Crystal	Space group	System	Method	Remark	top zone-centre optical mode [cm^-1]
CdZn3S3Se	P3m1	at the lattice parameters of MgZn3S3Se	PET-OMat-S (machine-learned potential)	without LO-TO splitting	338
KCuVN2	P-4m2	-	SevenNet-0 (machine-learned potential)	without LO-TO splitting	389
CdCl2	R-3m	+1.5% uniaxial strain along [1-100]	PBE+D3(BJ)	without LO-TO splitting	223
GeSe	-	sheet, +0.75% biaxial strain in its plane	PBEsol	without LO-TO splitting	238